Calculated properties

Formula  System  Theory  Remark  Result
polar orthorhombic (Pca21) HfO2 with Y on 18.8% of the cation sites and compensating vacancies on 4.69% of the O sites  stress-free, one quasi-random Hf26Y6O61 cell  r²SCAN  the polar phase is strongly distorted  average clamped static dielectric constant 24.5; static relative permittivity ε_r along the long axis a at constant strain 21.1; ε_b at fixed strain (static) 24.1; static dielectric tensor component ε_33 at fixed strain, with 3 along the polar axis c 28.4
Ruddlesden-Popper form of Sr4Ti3O10  (001) film at -1% biaxial strain, space group Cmce, the ideal Ruddlesden-Popper cell's axes a ≤ b, single domain at 0 K and fixed strain  r2SCAN+rVV10 with PBEsol's Born charges and ε∞  this method missed its lab check  isotropic average of the static dielectric tensor 92.6; out-of-plane ε(0) 42.8; ε_s along a 118; zero-frequency dielectric constant for E ∥ b 118; static dielectric constant along c 42.8
ferroelectric Pca21-phase HfO2 with uncompensated V_O (3.12% of O sites)  (001) film, biaxial misfit strain -2%, Hf32O62 computational cell  r2SCAN+rVV10  not checked against measurements  average clamped static dielectric constant 20.0; film k value (static, out-of-plane, fixed strain) 20.9; direction-averaged optical permittivity 5.08; static relative permittivity ε_r along the long axis a at constant strain 17.9; ε_b at fixed strain (static) 21.1; static dielectric tensor component ε_33 at fixed strain, with 3 along the polar axis c 20.9
charge-compensated Y-doped tetragonal Hf0.5Zr0.5O2 (P42/nmc) with Y on 12.5% of cation sites and vacancies on 3.12% of O sites  coherent with the (111) plane of the polar phase at -2% biaxial strain, in its own most stable orientation, one SQS supercell (Hf14Zr14Y4O62)  LDA  the same calculation in r2SCAN+rVV10 missed its lab check; linear only in small fields; functionals disagree widely  average clamped static dielectric constant 30.1; out-of-plane static permittivity at fixed strain, fourfold axis about 55° from the film normal 34.8; smallest principal component of the clamped static dielectric tensor 24.8; middle eigenvalue of the static dielectric tensor at fixed strain 30.1; largest principal static relative permittivity ε^S 35.3
Ce-doped tetragonal Hf0.5Zr0.5O2 (P42/nmc) with 6.25% of the cation sites substituted  zero pressure, one Hf15Zr15Ce2O64 SQS  r²SCAN  the same calculation in r2SCAN+rVV10 missed its lab check; functionals disagree widely  average clamped static dielectric constant 77.8; smallest principal component of the clamped static dielectric tensor 19.0; middle eigenvalue of the static dielectric tensor at fixed strain 101.2; largest principal static relative permittivity ε^S 113.1
charge-compensated La-doped tetragonal Hf0.5Zr0.5O2 (P42/nmc) with La on 6.25% of cation sites and vacancies on 1.56% of O sites  coherent with the (111) plane of the polar phase at 0% biaxial strain, in its own most stable orientation, one SQS supercell (Hf15Zr15La2O63)  PBEsol  the same calculation in r2SCAN+rVV10 missed its lab check; the tetragonal cell is distorted, and is tetragonal only on average  average clamped static dielectric constant 42.6; out-of-plane static permittivity at fixed strain, fourfold axis about 55° from the film normal 40.1; smallest principal component of the clamped static dielectric tensor 24.8; middle eigenvalue of the static dielectric tensor at fixed strain 49.7; largest principal static relative permittivity ε^S 53.3
monoclinic (P21/c) ZrO2 with Ag on 6.25% of the cation sites and compensating vacancies on 4.69% of the O sites  stress-free, one quasi-random Zr30Ag2O61 cell  r2SCAN+rVV10  -  average clamped static dielectric constant 19.0; smallest principal component of the clamped static dielectric tensor 16.2; middle eigenvalue of the static dielectric tensor at fixed strain 20.0; largest principal static relative permittivity ε^S 20.9
monoclinic ZrO2, space group P21/c, with Ce substituted on 6.25% of the cation sublattice  zero pressure, one Zr30Ce2O64 SQS  r²SCAN  -  average clamped static dielectric constant 20.9; smallest principal component of the clamped static dielectric tensor 17.5; middle eigenvalue of the static dielectric tensor at fixed strain 21.8; largest principal static relative permittivity ε^S 23.5
ZrO2, tetragonal, S.G. P42/nmc, cation sites 6.25% La and 6.25% Ta  zero pressure, one Zr28La2Ta2O64 SQS  r²SCAN  the same calculation in r2SCAN+rVV10 missed its lab check  average clamped static dielectric constant 65.9; smallest principal component of the clamped static dielectric tensor 20.6; middle eigenvalue of the static dielectric tensor at fixed strain 62.1; largest principal static relative permittivity ε^S 115.0
polar orthorhombic Pca21 phase of HfO2 in which strontium replaces 6.25% of the cations, filling consecutive cation planes normal to c one at a time, and 3.12% of the oxygen atoms are removed for charge balance  Hf30Sr2O62 supercell, cell shape and volume relaxed to zero stress  LDA  -  average clamped static dielectric constant 22.6; static relative permittivity ε_r along the long axis a at constant strain 20.2; ε_b at fixed strain (static) 22.7; static dielectric tensor component ε_33 at fixed strain, with 3 along the polar axis c 24.9
charge-compensated Y-doped tetragonal HfO2 (P42/nmc) with Y on 6.25% of cation sites and vacancies on 1.56% of O sites  coherent with the (001) plane of the polar phase at +2% biaxial strain, in its own most stable orientation, one SQS supercell (Hf30Y2O63)  PBEsol  the same calculation in r2SCAN+rVV10 missed its lab check; the tetragonal cell is distorted, and is tetragonal only on average  average clamped static dielectric constant 27.5; static κ normal to the film at fixed strain, in-plane fourfold axis 28.1; smallest principal component of the clamped static dielectric tensor 18.0; middle eigenvalue of the static dielectric tensor at fixed strain 27.8; largest principal static relative permittivity ε^S 36.7
Hf0.5Zr0.5O2 in the monoclinic P21/c phase, Sc substituting on 6.25% of cation sites and F on 3.12% of anion sites  zero pressure, one Hf15Zr15Sc2O62F2 SQS  r2SCAN+rVV10  -  average clamped static dielectric constant 18.0; smallest principal component of the clamped static dielectric tensor 15.0; middle eigenvalue of the static dielectric tensor at fixed strain 18.9; largest principal static relative permittivity ε^S 20.2
rutile TiO2 with 1 Mg substituting for Ti and 1 Mg interstitial per 16 formula units  minimum-energy arrangement among those tried, cell and ions relaxed to zero stress, Cm, a ≤ b along the undistorted rutile axes, single-domain state, fixed cell, 0 K  r2SCAN+rVV10 with PBEsol's Born charges and ε∞  this method missed its lab check; the rutile cell can't hold a distortion that may lower it; undoped rutile TiO2 comes out much too soft  isotropic average of the static dielectric tensor 69.3; ε_s along a 63.4; zero-frequency dielectric constant for E ∥ b 60.9; static dielectric constant along c 83.5
monoclinic (P21/c) ZrO2 with Nb on 12.5% of the cation sites and compensating vacancies on 3.12% of the cation sites  stress-free, one quasi-random Zr27Nb4O64 cell  PBEsol  -  average clamped static dielectric constant 21.8; smallest principal component of the clamped static dielectric tensor 17.8; middle eigenvalue of the static dielectric tensor at fixed strain 22.8; largest principal static relative permittivity ε^S 24.8
superlattice of alternating rutile TiO2 and GeO2 layers in the (001) orientation  3 and 3 cation planes in turn, stress-free, space group Amm2, the ideal rutile cell's axes a ≤ b, single domain at 0 K and fixed strain  PBEsol  the same calculation in r2SCAN+rVV10 missed its lab check; the cell is polar, so this may be a frozen ferroelectric's response; undoped rutile TiO2 comes out much too soft  isotropic average of the static dielectric tensor 40.3; total (electronic + ionic) out-of-plane dielectric constant 26.8; ε_s along a 47.0; zero-frequency dielectric constant for E ∥ b 47.0; static dielectric constant along c 26.8
rutile-type TiO2 with 1 substitutional Al on the Ti sublattice and 1 interstitial H per 8-formula-unit cell  most stable configuration found, fully relaxed cell, P1 symmetry, parent rutile axes a ≤ b, monodomain response at 0 K and fixed strain  PBEsol  the same calculation in r2SCAN+rVV10 missed its lab check; undoped rutile TiO2 comes out much too soft  isotropic average of the static dielectric tensor 120; ε_s along a 85.1; zero-frequency dielectric constant for E ∥ b 96.8; static dielectric constant along c 179
perovskite SrTiO3 with 1 Hf for Ti in 4 formula units  (001) film clamped to the lattice of LaNiO3, space group P4, pseudocubic axes a ≤ b, single domain at 0 K and fixed strain  PBEsol  the same calculation in r2SCAN+rVV10 missed its lab check; for one orientation of the dopants; the cell is polar, so this may be a frozen ferroelectric's response; omits the quantum motion that keeps real SrTiO3 non-polar  isotropic average of the static dielectric tensor 52.9; out-of-plane ε(0) 42.1; ε_s along a 58.3; zero-frequency dielectric constant for E ∥ b 58.3; static dielectric constant along c 42.1
polar orthorhombic (Pca21) ZrO2 with Ca on 3.12% of the cation sites and compensating vacancies on 1.56% of the O sites  (001) film at -1% biaxial strain, one quasi-random Zr31CaO63 cell  r2SCAN+rVV10  not checked against measurements  average clamped static dielectric constant 24.2; film k value (static, out-of-plane, fixed strain) 27.2; direction-averaged optical permittivity 4.99; static relative permittivity ε_r along the long axis a at constant strain 20.6; ε_b at fixed strain (static) 24.8; static dielectric tensor component ε_33 at fixed strain, with 3 along the polar axis c 27.2
t-phase (P42/nmc) HfO2 with Y dopants on 6.25% of cation sites and both compensating (1.56%) and uncompensated (3.12%) vacancies on the O sublattice  zero pressure, one Hf30Y2O61 SQS  r2SCAN+rVV10  this method missed its lab check; the cell is held, and may deform if free; functionals disagree widely  average clamped static dielectric constant 40.5; smallest principal component of the clamped static dielectric tensor 20.8; middle eigenvalue of the static dielectric tensor at fixed strain 45.9; largest principal static relative permittivity ε^S 54.9
charge-compensated Y-doped tetragonal ZrO2 (P42/nmc) with Y on 12.5% of cation sites and vacancies on 3.12% of O sites  coherent with the (001) plane of the polar phase at +2% biaxial strain, in its own most stable orientation, one SQS supercell (Zr28Y4O62)  PBEsol  the same calculation in r2SCAN+rVV10 missed its lab check; the tetragonal cell is distorted, and is tetragonal only on average  average clamped static dielectric constant 31.9; static κ normal to the film at fixed strain, in-plane fourfold axis 35.4; smallest principal component of the clamped static dielectric tensor 23.2; middle eigenvalue of the static dielectric tensor at fixed strain 34.9; largest principal static relative permittivity ε^S 37.6
tetragonal (P42/nmc) ZrO2 with Gd on 6.25% of the cation sites and compensating vacancies on 1.56% of the O sites  clamped to the polar phase's (111) plane at +2% biaxial strain, in its own lowest orientation, one quasi-random Zr30Gd2O63 cell  r2SCAN+rVV10  this method missed its lab check; the tetragonal cell is distorted, and is tetragonal only on average; functionals disagree widely  average clamped static dielectric constant 50.5; out-of-plane static permittivity at fixed strain, fourfold axis about 55° from the film normal 28.1; smallest principal component of the clamped static dielectric tensor 20.9; middle eigenvalue of the static dielectric tensor at fixed strain 34.2; largest principal static relative permittivity ε^S 96.4
vacancy-compensated Al-doped Pca2₁ Hf0.5Zr0.5O2, Al on 6.25% of cation sites and vacancies on 1.56% of O sites  zero pressure, one Hf15Zr15Al2O63 SQS  r²SCAN  -  average clamped static dielectric constant 25.8; static relative permittivity ε_r along the long axis a at constant strain 20.4; ε_b at fixed strain (static) 26.8; static dielectric tensor component ε_33 at fixed strain, with 3 along the polar axis c 30.2
t-Hf0.5Zr0.5O2 (P42/nmc)  coherent with the (101) plane of the polar phase at 0% biaxial strain, in its own most stable orientation, one SQS supercell (Hf16Zr16O64)  PBEsol  the same calculation in r2SCAN+rVV10 missed its lab check  average clamped static dielectric constant 60.8; out-of-plane static permittivity at fixed strain, fourfold axis about 45° from the film normal 51.0; smallest principal component of the clamped static dielectric tensor 18.8; middle eigenvalue of the static dielectric tensor at fixed strain 79.0; largest principal static relative permittivity ε^S 84.7
charge-compensated La-doped tetragonal HfO2 (P42/nmc) with La on 12.5% of cation sites and vacancies on 3.12% of O sites  zero pressure, one Hf28La4O62 SQS  PBEsol  the same calculation in r2SCAN+rVV10 missed its lab check; the tetragonal cell is distorted, and is tetragonal only on average; linear only in small fields; nearer to cubic than to tetragonal  average clamped static dielectric constant 34.0; smallest principal component of the clamped static dielectric tensor 28.3; middle eigenvalue of the static dielectric tensor at fixed strain 30.0; largest principal static relative permittivity ε^S 43.6